First-principles data

SiI$_{2}$OCH(CH$_{2}$N(CH$_{3}$)$_{2}$)(CH$_{3}$) adsorbed on Ni/Si-terminated NiSi(010) (axes b < a < c) by r2SCAN+rVV10//rev-vdW-DF2 (remark: the same calculation in rev-vdW-DF2 missed its lab check; the surface itself rearranges) => formation energy (against CH4(g), NH3(g), H2O(g), SiH4(g), HI(g) and H2(g)) -0.15 eV
tungsten(IV) selenide, primary Se recoil, 2H stacking, PKA with 3 bonded W, 150-atom cell, 0 K, lattice from r2SCAN+rVV10, launched along [0.7 0.3 -1 0.48] (31° from a bonded neighbour), path 0.9 Å from the Se atom 4.6 Å in front by r2SCAN molecular dynamics => maximum kinetic energy of any atom other than the PKA at a recoil energy of 42.8 eV 11.6 eV, maximum kinetic energy of any atom other than the PKA at a recoil energy of 51.4 eV 12.8 eV, maximum kinetic energy of any atom other than the PKA at a recoil energy of 61.6 eV 13.9 eV, maximum kinetic energy of any atom other than the PKA at a recoil energy of 67.5 eV 14.4 eV, maximum kinetic energy of any atom other than the PKA at a recoil energy of 74 eV 14.9 eV
As_Ga near the interface of Al$_{2}$O$_{3}$-capped, cation-terminated In$_{0.5}$Ga$_{0.5}$As(001), 0.6 Å into the In$_{0.5}$Ga$_{0.5}$As from interface 1, its upper cation-terminated (001) face against Al$_{2}$O$_{3}$ by HSE06 (remark: one site in one model; shallow levels aren't counted) => equilibrium trap charge state with the Fermi level at E$_{v}$ of In$_{0.5}$Ga$_{0.5}$As 2 e, stable charge q at the In$_{0.5}$Ga$_{0.5}$As conduction-band edge Fermi level position 0.00 e
V_O in a-Ga-Zn-O (Ga:Zn = 1:5), electron chemical potential at the CBM, ½O$_{2}$ as the reservoir by r2SCAN (remark: a learned potential made the glass; not checked against measurements) => standard deviation over samples of the formation energy at the most stable site, charge +2 0.32 eV
the product complex of the gas-phase protolysis Nb(N(CH3)2)5 + N2H4 → Nb(N(CH3)2)4(NH2NH) + HN(CH3)2, singlet by PBE0-D3(BJ)//ωB97X-D3(BJ) (remark: not checked against measurements) => 298 K enthalpy referenced to the isolated reactants -43.2 kJ/mol
a-InGaZnO$_{4}$ terminated by OH at an areal density of 6.9 nm⁻², band of the bend of OH bonded to Ga and W (mixed with the W-F stretch of F bonded to W; the lower in wavenumber of 2 such; one mode per cell) at the reacting site after the step O-H* + WF6 → O-WF5* + HF, supercell cross-section 1.2 nm² by rev-vdW-DF2 (remark: not checked against measurements; one small patch, and a learned potential made the glass; the product may have lower forms) => IR intensity per cell with the field normal to the surface 57 km/mol
WS$_{2}$ monolayer, one impact of a neutral 15 eV Ar atom, incident perpendicular to a 0 K slab, targeted 0.1 Å from the middle of the widest opening between the top atoms, undeflected path passing 1.73 Å from one top S atom and 1.87 Å from another, depths positive below and negative above the uppermost host atom by r2SCAN molecular dynamics (remark: one trajectory, not a mean) => change in potential energy ΔU at t = 1.3 fs -0.02 eV, change in potential energy ΔU at t = 8.9 fs 0.14 eV, change in potential energy ΔU at t = 16.7 fs 1.15 eV, change in potential energy ΔU at t = 25 fs 4.47 eV, change in potential energy ΔU at t = 33.3 fs 8.64 eV, change in potential energy ΔU at t = 39.1 fs 10.53 eV
beta-gallia in C2/m, $\mathrm{Zn_{Ga}}$–$\mathrm{Fe_{Ga}}$ complex, charge +1, spin 3/2, on the Ga site with 4 O at a mean 1.84 Å and the Ga site with 6 O at a mean 2.00 Å, about C1 symmetry, nucleus: O with 1 Fe at 1.72 Å, 1 Zn at 2.07 Å and 1 Ga at 2.10 Å, 1.72 Å from the atom with the most spin by HSE06 (remark: the ground state is unsure) => p-orbital spin population in the atom's PAW sphere 0.186 electrons
zinc-blende cadmium(II) telluride in F$\bar{4}$3m, point defect $\mathrm{Nb_{Cd}}$, total magnetic moment 1 μB for q = +2 and 2 μB for q = +1 by HISS (remark: such values missed their lab check) => E$_{em}$ for electron capture at q = +2 (vertical, if radiative) 1.52 eV, vertical optical transition energy for hole ionization at q = +2 0.33 eV
polar Pca2₁ ZrO$_{2}$ containing Ga on 6.25% of cation sites together with compensating O-site vacancies on 1.56% of O sites, uniform cation-plane-crossing switching path through Pbcm (oxygen crosses), (001) film, ε$_{biax}$ = +2%, one quasirandom Zr$_{30}$Ga$_{2}$O$_{63}$ cell by r2SCAN+rVV10 => volume per cation site (TS) 33.65 Å3, theoretical VBM–CBM gap (at the transition state) 3.54 eV
H-terminated Ge(110) surface, one H atop each top Ge atom, after Br substitution of 8.8 H nm⁻², removal of one surface atom as GeBr4(g), 1.36 nm^2 surface supercell by RPBE//r2SCAN+rVV10 (remark: not checked against measurements; a rebuilt layer, which a real surface needn't reach; an upper bound) => lowest removal energy found among the sites, with any ligands supplied by the surface 0.52 eV
α-quartz SiO2(0001) with 9.7 geminal silanols per nm², band of the Si-O stretch of OH bonded to Si (mixed with the motion of the slab's own bonds; the higher in wavenumber of 2 such; one mode per cell) at the reacting site after the step O-H* + SiMe3(NMe2) → O-SiMe3* + HNMe2, 1.4 nm² cell by PBEsol (remark: the product may have lower forms) => average length of the stretching bonds 1.605 Å
dimerized Si$_{0.5}$Ge$_{0.5}$(100)-(2×1) with all dimer atoms singly capped by hydrogen, etch step (*Ge)2(*SiH)Ge• + CHF3(g) → (*Ge)2(*SiH)GeF + CHF2(g) (the dangling bond taking F from CHF3), supercell cross-section 1.22 nm² by transition-state theory on RPBE//r2SCAN+rVV10 (remark: r2SCAN+rVV10 missed its lab check on barriers; one random arrangement of the alloy; semilocal DFT tends to lower or remove radicals' barriers) => log10 of the rate of passage through the TS in s⁻¹ per free site from the gas-phase reactant at 1 Torr and 25 °C -19.9, log10 of the rate of passage through the TS in s⁻¹ per free site from the gas-phase reactant at 1 Torr and 250 °C -10.0, log10 of the rate of passage through the TS in s⁻¹ per free site from the gas-phase reactant at 1 Torr and 600 °C -4.4
clean MgO(100), gain peak (mostly the antisymmetric C-H stretch of CH3 bonded to Mg and Si) in the infrared difference spectrum (after less before, reacting groups only, field normal to the surface, 20 cm-1 line width) of the step SiMe3(NMe2) → SiMe3* + NMe2*, supercell cross-section 1.4 nm² by r2SCAN+rVV10 (remark: not checked against measurements; the product may have lower forms) => integrated absorption intensity A gained per cell, as for one IR line of equal height 4.9 km/mol
rhombohedral lanthanum aluminum oxide in R$\bar{3}$c, point defect $\mathrm{In_{Al}}$ by HSE06 => highest stable charge state 1 e, lowest stable net charge 0.00 e
Cl_O in amorphous In-Zn oxide (In:Zn = 1:5), per-site values, averaged by HSE06 (relaxed in HSE06) (remark: a learned potential made the glass; not checked against measurements; the sites that gave a value needn't be typical) => ΔE for filling V_O with ½Cl$_{2}$ (q = 0 → +1, E$_{F}$ = E$_{CBM}$, negative if favorable) -2.24 eV, ΔE for filling V_O with ½Cl$_{2}$ (q = +2 → +1, E$_{F}$ = E$_{CBM}$, negative if favorable) -2.07 eV
Ruddlesden–Popper (RP) compound Ca$_{4}$Ti$_{3}$O$_{10}$, (001) epilayer with 0% biaxial strain, sp. gr. P21/c by r2SCAN+rVV10 (remark: not checked against measurements; the Ruddlesden-Popper cell can't hold tilts that may lower it) => E(strained) − E(stress-free) 3.4 meV per formula unit, mean in-plane stress (positive for tension) 0.0 GPa
a-InGaZnO (In:Ga:Zn = 2:3:1), O atom (bonded to 1 In, 1 Ga and 1 Zn; 3.28 Å from the defect) at an O vacancy (charge 0; the missing O was bonded to 1 In and 2 Ga; nearest metals Ga at 1.5 Å, In at 1.9 Å, Ga at 2.4 Å, Ga at 3.3 Å and Ga at 3.7 Å) by r2SCAN (remark: such values missed their lab check; a learned potential made the glass) => ¹⁷O quadrupole coupling C_Q (eQV_zz/h) 4.38 MHz, η$_{Q}$ 0.71
Al(CH$_{3}$)$_{3}$* to Al(CH$_{3}$)$_{2}$* + CH$_{3}$* conversion on an acac-precovered Ru(0001) surface (2.5 acac per nm²), 1.59 nm² cell, acac: acetylacetonate by rev-vdW-DF2 (remark: the barrier may be too low, as DFT didn't follow the whole path; the saddle is mainly another motion than the bond's breaking) => Al–C distance in the transition state, breaking bond 2.07 Å, ν‡ (magnitude of the imaginary frequency, fixed slab) 37 cm-1, net atomic Bader charges summed over the adsorbate in the transition state 0.19 e, ΔE$_{ZPE}$‡ for the forward reaction -0.04 eV
clean (10$\bar{1}$0) surface of β-Si$_{3}$N$_{4}$, F atom (bonded to H, and to Si of the surface) of intact adsorbed HF, θ = 0.76 nm⁻² by r2SCAN on r2SCAN+rVV10 geometries (remark: at best metastable, as a reacted form is lower) => ground-state partial charge on F from Bader analysis -0.84 e
O vacancy in amorphous In-Ga-Sn-Zn oxide (In:Ga:Sn:Zn = 2:1:1:2), per-site values, averaged by HSE06 (relaxed in HSE06) (remark: a learned potential made the glass; not checked against measurements) => E$_{a}$,min (single vacancy hop, q = +2) 0.58 eV
HfZrO4 in Pc, Ta on Hf's site next to interstitial O, polar orthorhombic phase, Hf and Zr in alternate (001) planes, charge -2, spin 1/2, about C1 symmetry, nucleus: O with 2 Zr at 2.01 to 2.17 Å and 1 Ta at 2.10 Å, 2.1 Å from the atom with the most spin by PBEsol on HSE06 geometries => ¹⁷O isotropic hyperfine coupling constant 1.75 MHz, ¹⁷O dipolar hyperfine coupling T (A∥ = a$_{iso}$ + 2T) -4.30 MHz, ¹⁷O C$_{Q}$ 2.26 MHz, local spin population from Voronoi analysis 0.047 electrons
fluorinated α-Al2O3(0001), with 15.3 F per nm², ligand transfer F* + Al(CH3)3 → CH3* + AlF(CH3)2, which hands CH3 to a top Al atom (originally bonded to 3 O and 3 F; already with 2 CH3 in place of as many F), 1.37 nm² cell by HSE06-D3(BJ)//r2SCAN+rVV10 (remark: not checked against measurements; a surface atom is also pulled from its site; other bonds change too) => E$_{rxn}$, isolated reactants to isolated products 1.61 eV, energy of the adsorbed product state with respect to the separated reactants 0.46 eV, desorption energy of the volatile product 1.15 eV
monoclinic zirconium oxide in P2$_{1}$/c, $\mathrm{Y_{Zr}}$–$\mathrm{F_{O}}$ complex, charge 0, on the O site with 3 Zr at 2.05 to 2.16 Å, atom: O with 2 Zr at 2.00 to 2.11 Å and 1 Y at 2.16 Å, 2.2 Å from the defect by r2SCAN => ground-state q$_{Bader}$(O) -1.32 e, shift in the QTAIM atomic charge of O from its value in the defect-free crystal -0.02 e